DFT results

Compound & Space group & System & Functional & Remark & Result \\
\hline
SnSi2 & P-3m1 & on the lattice of GeSi2 & DFT (PBEsol) & - & density of states N(E) averaged over approximately E_F ± 0.2 eV 0.101 states/eV per atom \\
FeCoNi₂ & Pmma & (001) plane strained biaxially by +0.8% & DFT (PBEsol) & - & density of states N(E) averaged over approximately E_F ± 0.2 eV 0.729 states/eV per atom; spin polarization P close to the Fermi level -53.49 %; largest atomic spin magnetic moment 2.697 Bohr magnetons; E(ε) − E(0) 1.823 meV atom⁻¹; ⟨σ_∥⟩ (tension positive) 3.555 GPa \\
MgHg₂Se₃ & Immm & - & r2SCAN meta-GGA & - & density of states N(E) averaged over approximately E_F ± 0.2 eV 0.286 states/eV per atom \\
NiAs-type titanium(II) sulfide & - & -1.5% [112̄0] uniaxial strain & DFT (PBE) & - & density of states N(E) averaged over approximately E_F ± 0.2 eV 0.560 states/eV per atom; E(ε) − E(0) 1.651 meV atom⁻¹; axial stress under uniaxial loading (tensile positive) -2.471 GPa \\
HgMnS₂ & P3m1 & - & DFT (PBEsol) & - & density of states N(E) averaged over approximately E_F ± 0.2 eV 0.040 states/eV per atom; spin polarization P close to the Fermi level 37.14 %; largest atomic spin magnetic moment 4.324 Bohr magnetons \\
BaHfSb2 & I4/mmm & - & DFT-LDA & - & density of states N(E) averaged over approximately E_F ± 0.2 eV 0.855 states/eV per atom \\
bcc indium metal & - & starting from a body-centered cubic lattice & DFT (PBE) & - & density of states N(E) averaged over approximately E_F ± 0.2 eV 0.472 states/eV per atom; avg. Fermi velocity v_F 14.64 10⁵ m/s; single-crystal elastic constant C11 35.46 GPa; single-crystal elastic constant C12 36.75 GPa; single-crystal elastic constant C44 9.87 GPa \\
Nb₆PtPd & P4/mmm & (110) plane strained biaxially by +1% & DFT (PBEsol) & - & density of states N(E) averaged over approximately E_F ± 0.2 eV 1.040 states/eV per atom \\
TaNbAl₆ & C2/m & at 8 gigapascals & PW91 & - & density of states N(E) averaged over approximately E_F ± 0.2 eV 0.124 states/eV per atom \\
V₆FeAu & Pm3̄ & - & SCAN & - & density of states N(E) averaged over approximately E_F ± 0.2 eV 0.949 states/eV per atom \\
rock-salt silver monofluoride & Fm3̄m & +2.4% [001] uniaxial strain & DFT (PBEsol) & doubtful & density of states N(E) averaged over approximately E_F ± 0.2 eV 0.221 states/eV per atom \\
famatinite Cu3SbS4 & I-42m & -0.75% biaxial strain in the (001) plane & DFT-LDA & doubtful & density of states N(E) averaged over approximately E_F ± 0.2 eV 0.255 states/eV per atom \\